First-principles data

When one He atom in organosilicate glass (SiCOH) with one methyl group to three Si (modelled as Si30C10O55H30) (at one cell's bottleneck, in a ring of 11 Si and 11 O atoms, centred 1.78 Å from the nearest atom of the undisturbed glass, closest contact He to H 2.09 Å) is calculated with r²SCAN on r²SCAN+rVV10 geometries (remark: not checked against measurements; the glass is a bond-switching model), the bottleneck energy of the easiest permeation path through the glass, relative to the permeant in vacuum is 0.25 eV and the migration barrier from the lowest-energy site to the highest saddle point on the most favorable path through the glass is 0.25 eV.